First-principles data

When orthorhombic PbZrO₃ (space group Pnma) is calculated with r2SCAN meta-GGA (remark: has imaginary modes), the electronic permittivity is 5.93, the refractive index is 2.43, the birefringence is 0.028, the reflectance below the gap is 0.174, the electronic polarisability is 10.5 Å³ per formula unit and the highest polar longitudinal frequency is 639 cm-1. Experimentally, PbZrO3 (Pbam) has an electronic permittivity of 4.8 and a refractive index of 2.18 (at 589 nm, middle principal value).
We ran HSE06 hybrid DFT on demicheleite-(I) (BiSI) and found that its electronic permittivity is 8.35, its refractive index is 2.89, its birefringence is 0.638, its reflectance below the gap is 0.236 and its electronic polarisability is 15.7 Å³ per formula unit.